First-principles data

We ran GGA-PBEsol on the (110) face of MnCoNi$_2$ in F$\bar{4}$3m, No. 216 (slab thickness = 7.9 Å) and found that its spin polarization ratio near the Fermi energy is -48.86 % and its max. atomic spin moment m$_s$ is 3.494 μ_B. We ran GGA-PBEsol on the (110) face of Mn$_2$CoNi in P4/mmm, No. 123 (slab thickness = 4.0 Å) (remark: doubtful) and found that its spin polarization ratio near the Fermi energy is 22.52 %. When a thin (100)-oriented layer of Pd$_2$Au$_3$ (~8 Å thick ({211} of the parent cubic lattice), outermost Pd replaced by Co) is calculated with GGA-PBEsol, the spin polarization ratio near the Fermi energy is -66.39 % and the max. atomic spin moment m$_s$ is 1.993 μ_B. When a thin (110)-oriented layer of PdHg (about 11 Å thick, with iron in place of the outermost mercury) is calculated with LDA, the spin polarization ratio near the Fermi energy is -76.97 % and the max. atomic spin moment m$_s$ is 3.164 μ_B. When NiAs-type chromium antimonide is calculated with LDA, the spin polarization ratio near the Fermi energy is 22.44 % and the max. atomic spin moment m$_s$ is 2.270 μ_B. As measured, it has an ordered moment of 2.7 μB (for Cr, 298 K, neutron diffraction). When substitutional zinc on the nickel site (next to 4 Co, 4 Mn and 4 Ni) in Mn$_2$Co$_3$Ni$_3$ in P$\bar{4}$m2, No. 115 (16.7% Zn substitution) is calculated with GGA-PBE (remark: doubtful), the spin polarization ratio near the Fermi energy is -11.45 % and the total spin moment per cell is 22.7 μ_B. We ran GGA-PBE on the (100) face of ferrous chloride (FeCl$_2$) in P4$_2$/mnm, No. 136 (slab thickness = 14.8 Å) (remark: not the ground state) and found that its spin polarization ratio near the Fermi energy is -100 % and its max. atomic spin moment m$_s$ is 3.442 μ_B. When a thin (110)-oriented layer of AuCu (about 10 Å thick, with titanium in place of the outermost gold) is calculated with GGA-PBE, the spin polarization ratio near the Fermi energy is 14.34 % and the max. atomic spin moment m$_s$ is 0.293 μ_B. When the (11$\bar{2}$0) face of CoCu in P$\bar{6}$m2, No. 187 (slab thickness = 8.6 Å) is calculated with RPBE (remark: doubtful), the spin polarization ratio near the Fermi energy is -64.54 %. When a thin (0001)-oriented layer of CrSn$_2$ (about 7 Å thick, with tungsten in place of the outermost chromium) is calculated with GGA-PBEsol, the spin polarization ratio near the Fermi energy is -9.16 % and the max. atomic spin moment m$_s$ is 3.019 μ_B. We ran r²SCAN on substitutional nitrogen on the oxygen site (site 3 of 3) in Ruddlesden–Popper Sr$_3$V$_2$O$_7$ in I4/mmm, No. 139 (14.3% N substitution) and found that its spin polarization ratio near the Fermi energy is 69.27 %, its total spin moment per cell is 0.942 μ_B and its max. atomic spin moment m$_s$ is 0.570 μ_B. We ran GGA-PBEsol on the (11$\bar{2}$0) face of EuZn$_2$PAs in P3m1, No. 156 (slab thickness = 8.2 Å) and found that its spin polarization ratio near the Fermi energy is 94.96 % and its max. atomic spin moment m$_s$ is 6.642 μ_B. When the (001) face of KFeSe$_2$ in C2/c, No. 15 (slab thickness = 10.4 Å) is calculated with GGA-PBE (remark: not the ground state), the spin polarization ratio near the Fermi energy is -17.98 % and the max. atomic spin moment m$_s$ is 2.321 μ_B. We ran vdW-DF2 on substitutional cobalt on the nickel site in NiIrGe in P4/nmm, No. 129 (12.5% Co substitution) and found that its spin polarization ratio near the Fermi energy is -7.07 %, its total spin moment per cell is 1.679 μ_B and its max. atomic spin moment m$_s$ is 0.984 μ_B. We ran GGA-PBE on Y$_3$TiO$_6$ in R3, No. 146 (remark: doubtful: the average over energy may be far from the value at the Fermi level itself, and can even change the other way) and found that its spin polarization ratio near the Fermi energy is 89.69 %. When TiTaNi$_4$ in F$\bar{4}$3m, No. 216 is calculated with GGA-PBE (remark: doubtful), the spin polarization ratio near the Fermi energy is 7.78 %. We ran GGA-PBE on substitutional manganese on the iron site (next to 2 Co, 4 Fe and 6 Ni) in Fe$_2$CoNi$_2$ in Cm, No. 8 (7.14% Mn substitution) and found that its spin polarization ratio near the Fermi energy is -50.92 %, its total spin moment per cell is 57.61 μ_B and its max. atomic spin moment m$_s$ is 2.970 μ_B. We ran LDA on the (111) surface of L12 Ni3Fe in Pm-3m (4.0 Å film) (remark: doubtful) and found that its spin polarization ratio near the Fermi energy is -74.31 %. When the (110) face of Mn$_2$NiAu in P4/mmm, No. 123 (slab thickness = 4.2 Å) is calculated with GGA-PBE (remark: doubtful), the spin polarization ratio near the Fermi energy is -32.27 %. When FeCoPtNi in P4mm, No. 99 is calculated with LDA, the spin polarization ratio near the Fermi energy is -63.94 %, the G$_{Hill}$ is 118.3 GPa, the Young's modulus (Voigt–Reuss–Hill average) is 307.4 GPa, the C$_{11}$ is 469.3 GPa, the C$_{12}$ is 126.3 GPa and the C$_{13}$ is 197.8 GPa. When a (110) film of CoFe (about 10 Å thick) is calculated with GGA-PBEsol (remark: doubtful), the spin polarization ratio near the Fermi energy is -46.22 %. We ran GGA-PBEsol on MnZn in Pm$\bar{3}$m, No. 221 (remark: doubtful) and found that its spin polarization ratio near the Fermi energy is -44.56 %. We ran GGA-PBE on a neutral cobalt monovacancy in inverse Heusler Mn$_2$CoSi (32-atom supercell) (remark: doubtful: the average over energy may be far from the value at the Fermi level itself, and can even change the other way) and found that its spin polarization ratio near the Fermi energy is 69.82 %. We ran GGA-PBE on Fe2Co3Al in P4/mmm (remark: doubtful) and found that its spin polarization ratio near the Fermi energy is -22.84 %. When substitutional manganese on the titanium site in C15 TiCo$_2$ (1 in every 8 substituted) is calculated with GGA-PBEsol, the spin polarization ratio near the Fermi energy is -11.93 %, the total spin moment per cell is 6.013 μ_B and the max. atomic spin moment m$_s$ is 3.056 μ_B. We ran GGA-PBE on the (010) surface of CoAgCu3 in Imm2 (5.5 Å film) and found that its spin polarization ratio near the Fermi energy is -61.31 % and its max. atomic spin moment m$_s$ is 1.935 μ_B. We ran r²SCAN on the (111) surface of CrAu3 in Pm-3m (9.3 Å film) and found that its spin polarization ratio near the Fermi energy is 10.94 % and its max. atomic spin moment m$_s$ is 4.083 μ_B. We ran GGA-PBEsol on a (111) film of Fe3Pt (about 9 Å thick) (remark: doubtful) and found that its spin polarization ratio near the Fermi energy is -77.10 %. When a 2D slab of FeAlO$_2$Cl$_2$ in Pmm2, No. 25 (2-layer-thick film) is calculated with rev-vdW-DF2 (remark: not the ground state), the spin polarization ratio near the Fermi energy is -35.21 % and the max. atomic spin moment m$_s$ is 3.427 μ_B. We ran GGA-PBE on Heusler VNi$_2$Sn and found that its spin polarization ratio near the Fermi energy is 31.50 % and its max. atomic spin moment m$_s$ is 0.642 μ_B. When the (11$\bar{2}$0) face of cobalt aluminide (CoAl) in P$\bar{6}$m2, No. 187 (slab thickness = 8.1 Å) is calculated with GGA-PBEsol (remark: doubtful), the spin polarization ratio near the Fermi energy is -34.33 %. We ran GGA-PBE on the (010) surface of MgCu2O3 in Pmmn (14.3 Å film) (remark: doubtful) and found that its spin polarization ratio near the Fermi energy is -9.99 %.